Calculated properties

Compound; Symmetry; System; Functional; Remark; Result
LiTaO3; R3c; LiNbO3-type structure, in biaxial tension in (0001), equal strains in the plane, free along its normal; DFT-PBEsol; "not checked against measurements; the functionals may not fail in the same way; in r2SCAN an instability sets in before the peak"; "ideal biaxial strength (first maximum of the true stress) 11.6 GPa; in-plane equibiaxial strain ΔL/L0 at the stress peak 10 %"
Al3Sc; #221; Cu3Au-type structure, (100) biaxial tension, in-plane strains equal, out-of-plane direction relaxed; DFT-PBEsol; "not checked against measurements; in r2SCAN an instability sets in before the peak"; "ideal biaxial strength (first maximum of the true stress) 11.4 GPa; in-plane equibiaxial strain ΔL/L0 at the stress peak 9.6 %"
WC; #187; isostructural with WC, stretched biaxially to equal strains in the (11-20) plane, thickness free to change; RPBE; "not checked against measurements; in r2SCAN an instability sets in before the peak"; "ideal biaxial strength (first maximum of the true stress) 62.3 GPa; in-plane equibiaxial strain ΔL/L0 at the stress peak 14 %"
ZnO; #186; hexagonal wurtzite, stretched by the same strain along both axes in (0001), thickness unconstrained; RPBE; not checked against measurements; "ideal biaxial strength (first maximum of the true stress) 11.0 GPa; in-plane equibiaxial strain ΔL/L0 at the stress peak 8 %"
PtAl2; #225; CaF2-type, (100) biaxial tension, equal in-plane strains, zero out-of-plane normal stress; RPBE; "not checked against measurements; in r2SCAN an instability sets in before the peak"; "ideal biaxial strength (first maximum of the true stress) 19.9 GPa; in-plane equibiaxial strain ΔL/L0 at the stress peak 24 %"
Co; #194; (10-10) equi-biaxial tensile straining with free Poisson relaxation perpendicular to the plane; DFT-PBEsol; "not checked against measurements; the functionals may not fail in the same way; in PBEsol an instability sets in before the peak"; "ideal biaxial strength (first maximum of the true stress) 25.2 GPa; in-plane equibiaxial strain ΔL/L0 at the stress peak 12 %; ratio of theoretical strength to biaxial modulus (σth/M) 0.056"